Computed values

## alpha-gallium oxide, (0001)-oriented surface, 4.5 Å thick
HSE06@PBE results
CBM depth below vacuum: 3.35 eV
experiment: Ga2O3 (β): electron affinity = 4 eV (bulk)

## HfS₂ (hafnium disulfide), 2D sheet
HSE06 results
CBM depth below vacuum: 4.83 eV

## alpha-tin monoxide, 2D sheet, number of layers: 2
LDA results
CBM depth below vacuum: 3.71 eV
experiment: SnO (P4/nmm): electron affinity = 3.8 eV (printed film about 4 nm thick, UPS)

## B₃As₂Sb (P3m1), (11-20)-oriented surface, 3.5 Å thick
revTPSS results
CBM depth below vacuum: 4.09 eV

## HfSiTe₄ (Cmc2₁), (110)-oriented surface, 3.8 Å thick
HSE06 results
CBM depth below vacuum: 3.44 eV

## ordered InGa₀.₅Al₀.₅Se₃ (Cm), 2D sheet, number of layers: 2
HSE06@PBE results
remark: doubtful
CBM depth below vacuum: 3.96 eV

## BiSbSe₂Te (R3m), 2D sheet, layer number N = 1
PBEsol+D3(BJ) results
CBM depth below vacuum: 4.78 eV

## γ-gallium selenide, 2D sheet, number of layers: 4
WC results
remark: doubtful
CBM depth below vacuum: 4.10 eV
experiment: GaSe (phase not stated): electron affinity = 3.35 eV

## SiO₂ (silica), (0001)-oriented slab, ~7 Å thick, outermost O replaced by Se
PBE results
CBM depth below vacuum: 4.10 eV

## Al₂NP (P3m1), (11-20)-oriented surface, 5.2 Å thick
PBEsol results
CBM depth below vacuum: 4.01 eV

## YScO3 (Pnma), (100) surface, 11.5 Å film
PBE results
CBM depth below vacuum: 2.44 eV

## ordered W₀.₅Mo₀.₅SeTe (Cm), 2D sheet, number of layers: 2
HSE06@PBE results
CBM depth below vacuum: 3.45 eV

## Tl₃As₅O₉ (P31m), 2D sheet, layer number N = 1
LDA results
remark: doubtful
CBM depth below vacuum: 5.41 eV

## Y₂ScAlO₆, (11-20)-oriented slab, ~8 Å thick, outermost O replaced by S
HSEsol results
CBM depth below vacuum: 3.54 eV

## Al3NPAs (P3m1), (11-20) surface, 5.5 Å film
WC results
CBM depth below vacuum: 4.49 eV

## CsLiS (P6₃/mmc), (11-20)-oriented surface, 6.4 Å thick
PBEsol results
CBM depth below vacuum: 1.83 eV

## KHS (potassium hydrosulfide) (P2₁/m), (010)-oriented surface, 9.7 Å thick
PBE results
CBM depth below vacuum: 1.76 eV

## TaNbO₅ (Pmn2₁), (100)-oriented surface, 5.8 Å thick
PBE results
CBM depth below vacuum: 3.86 eV

## rhombohedral Sb2Te3 (R-3m), sheet, 1 layer
r2SCAN+D3(BJ) results
CBM depth below vacuum: 4.15 eV

## InAlSb2 (P3m1), (11-20) surface, 8.9 Å film
r2SCAN+D4 results
CBM depth below vacuum: 3.86 eV

## ordered InSb₀.₅As₀.₅ (Cm), (010)-oriented surface, 6.7 Å thick
PBEsol results
CBM depth below vacuum: 4.53 eV

## InN (indium nitride), (10-10)-oriented surface, 9.2 Å thick
PBE results
CBM depth below vacuum: 4.75 eV
experiment: InN (P63mc): electron affinity = 5.8 eV (approximate value)

## GaAlWO₆ (P-42₁m), (100)-oriented surface, 4.6 Å thick
PBEsol results
CBM depth below vacuum: 5.20 eV

## vacancy-ordered double perovskite cesium tin(IV) iodide, (111)-oriented surface, 7.0 Å thick
PBE results
CBM depth below vacuum: 5.06 eV